Simulation summary

PdPtSi4 [P4/mmm], P = 10 GPa by MACE-MPA-0 (machine-learned potential) (remark: doubtful: it relaxed to a cell whose proportions differ from the given one's by over 8%) → V/N 15.5 Å^3/atom
CdSnGeZnO4 [Pm] by MACE-MPA-0 (machine-learned potential) → V/N 16.2 Å^3/atom
Al2B3As3Sb2 [Imm2], P = 16 GPa by PBEsol → lowest q = 0 optical phonon frequency ν_opt (minus sign if imaginary) 13.77 cm-1
diiron silicide [P-3m1] by SCAN+rVV10 (remark: doubtful) → DOS near EF (about ±0.2 eV) 0.268 states/eV per atom, degree of spin polarisation around EF 81.20 %, maximum atom-resolved spin moment 2.747 Bohr magnetons
PtNiCo4Fe2B4 [Amm2] by r2SCAN → V/N 9.3 Å^3/atom
Mo2VTiO6 [R3], +1.2% equibiaxial strain in (0001) by r2SCAN (remark: doubtful) → strain along the (0001) plane normal -1.418 %
PtLa2S [R-3m] by r2SCAN (remark: without LO-TO splitting) → top zone-centre optical mode 211 cm-1
AlGa4BP6 [P3m1] by PBEsol → K0 92 GPa
In5N2PAs2 [R3m] by r2SCAN → V/N 22.3 Å^3/atom
titanium monoselenide [P63/mmc] by LDA (remark: without LO-TO splitting) → top zone-centre optical mode 281 cm-1
NbW3C4 [Cmm2] by PBEsol → V/N 10.5 Å^3/atom
AlKRb2F6 [P-3m1] by mBEEF → formation energy -3.36 eV per atom
Pb2VO4 [I4/mmm] by r2SCAN → formation energy -1.78 eV per atom
NiLaCa2 [P4mm] by PBEsol → electrical resistivity at 300 K 49.5 μΩ-cm
KCs3S2 [P-4m2] by r2SCAN (remark: without LO-TO splitting) → top zone-centre optical mode 177 cm-1
BeHgGeS4 [I-4] by HISS (remark: without LO-TO splitting) → top zone-centre optical mode 553 cm-1